First-principles data

binary-encounter-Bethe (BEB) theory on Hartree-Fock orbitals with an ωB97M-V threshold run on gaseous CH2Cl2, name: dichloromethane (remark: not checked against measurements) finished: electron energy E_max at peak ionization cross section = 72 eV
binary-encounter-Bethe (BEB) theory on Hartree-Fock orbitals with an ωB97M-V threshold run on gaseous CH2(SiMe3)2, name: bis(trimethylsilyl)methane (remark: not checked against measurements) finished: electron energy E_max at peak ionization cross section = 71 eV
binary-encounter-Bethe (BEB) theory on Hartree-Fock orbitals with an ωB97M-V threshold run on gaseous CF3COOH, name: trifluoroacetic acid (remark: not checked against measurements) finished: electron energy E_max at peak ionization cross section = 116 eV
binary-encounter-Bethe (BEB) theory on Hartree-Fock orbitals with an ωB97M-V threshold run on gaseous Si2F6, name: hexafluorodisilane (remark: not checked against measurements) finished: electron energy E_max at peak ionization cross section = 120 eV
binary-encounter-Bethe (BEB) theory on Hartree-Fock orbitals with an ωB97M-V threshold run on gaseous C2F3Cl, name: chlorotrifluoroethylene (remark: not checked against measurements) finished: electron energy E_max at peak ionization cross section = 100 eV
binary-encounter-Bethe (BEB) theory on Hartree-Fock orbitals with an ωB97M-V threshold run on gaseous C6H5F, name: fluorobenzene (remark: not checked against measurements) finished: electron energy E_max at peak ionization cross section = 82 eV
binary-encounter-Bethe (BEB) theory on Hartree-Fock orbitals with an ωB97M-V threshold run on gaseous SCl3, name: sulfur trichloride (remark: not checked against measurements) finished: electron energy E_max at peak ionization cross section = 70 eV
binary-encounter-Bethe (BEB) theory on Hartree-Fock orbitals with an ωB97M-V threshold run on gaseous CHF3, name: trifluoromethane (remark: not checked against measurements; its ionization threshold is unsure) finished: electron energy E_max at peak ionization cross section = 124 eV
binary-encounter-Bethe (BEB) theory on Hartree-Fock orbitals with an ωB97M-V threshold run on gaseous MeCp, name: methylcyclopentadienyl radical (remark: not checked against measurements; its ionization threshold is unsure) finished: electron energy E_max at peak ionization cross section = 74 eV
binary-encounter-Bethe (BEB) theory on Hartree-Fock orbitals with an ωB97M-V threshold run on gaseous (CH2SiH2)3, name: 1,3,5-trisilacyclohexane (remark: not checked against measurements) finished: electron energy E_max at peak ionization cross section = 66 eV
binary-encounter-Bethe (BEB) theory on Hartree-Fock orbitals with an ωB97M-V threshold run on gaseous Me2C=CH2, name: isobutene (remark: not checked against measurements) finished: electron energy E_max at peak ionization cross section = 74 eV
binary-encounter-Bethe (BEB) theory on Hartree-Fock orbitals with an ωB97M-V threshold run on gaseous C2HF, name: fluoroacetylene (remark: not checked against measurements) finished: electron energy E_max at peak ionization cross section = 86 eV
binary-encounter-Bethe (BEB) theory on Hartree-Fock orbitals with an ωB97M-V threshold run on gaseous CH3CF2CH3, name: 2,2-difluoropropane (remark: not checked against measurements) finished: electron energy E_max at peak ionization cross section = 96 eV
binary-encounter-Bethe (BEB) theory on Hartree-Fock orbitals with an ωB97M-V threshold run on gaseous nPrCHO, name: butanal (remark: not checked against measurements) finished: electron energy E_max at peak ionization cross section = 82 eV
binary-encounter-Bethe (BEB) theory on Hartree-Fock orbitals with an ωB97M-V threshold run on gaseous StBu, name: tert-butanethiyl radical (remark: not checked against measurements) finished: electron energy E_max at peak ionization cross section = 72 eV
binary-encounter-Bethe (BEB) theory on Hartree-Fock orbitals with an ωB97M-V threshold run on gaseous CH2FCF3, name: 1,1,1,2-tetrafluoroethane (remark: not checked against measurements; its ionization threshold is unsure) finished: electron energy E_max at peak ionization cross section = 119 eV
binary-encounter-Bethe (BEB) theory on Hartree-Fock orbitals with an ωB97M-V threshold run on gaseous Hdmae, name: 2-dimethylaminoethanol (remark: not checked against measurements) finished: electron energy E_max at peak ionization cross section = 82 eV
binary-encounter-Bethe (BEB) theory on Hartree-Fock orbitals with an ωB97M-V threshold run on gaseous iBu, name: isobutyl radical (remark: not checked against measurements) finished: electron energy E_max at peak ionization cross section = 74 eV
binary-encounter-Bethe (BEB) theory on Hartree-Fock orbitals with an ωB97M-V threshold run on gaseous MeSH, name: methanethiol (remark: not checked against measurements) finished: electron energy E_max at peak ionization cross section = 66 eV
binary-encounter-Bethe (BEB) theory on Hartree-Fock orbitals with an ωB97M-V threshold run on gaseous C2F5CN, name: pentafluoropropionitrile (remark: not checked against measurements; its ionization threshold is unsure) finished: electron energy E_max at peak ionization cross section = 118 eV
binary-encounter-Bethe (BEB) theory on Hartree-Fock orbitals with an ωB97M-V threshold run on gaseous HNC, name: hydrogen isocyanide (remark: not checked against measurements) finished: electron energy E_max at peak ionization cross section = 82 eV
binary-encounter-Bethe (BEB) theory on Hartree-Fock orbitals with an ωB97M-V threshold run on gaseous HNEt2, name: diethylamine (remark: not checked against measurements) finished: electron energy E_max at peak ionization cross section = 76 eV
binary-encounter-Bethe (BEB) theory on Hartree-Fock orbitals with an ωB97M-V threshold run on gaseous 1,3,5-C6H3F3, name: 1,3,5-trifluorobenzene (remark: not checked against measurements) finished: electron energy E_max at peak ionization cross section = 94 eV
binary-encounter-Bethe (BEB) theory on Hartree-Fock orbitals with an ωB97M-V threshold run on gaseous PhCHO, name: benzaldehyde (remark: not checked against measurements) finished: electron energy E_max at peak ionization cross section = 80 eV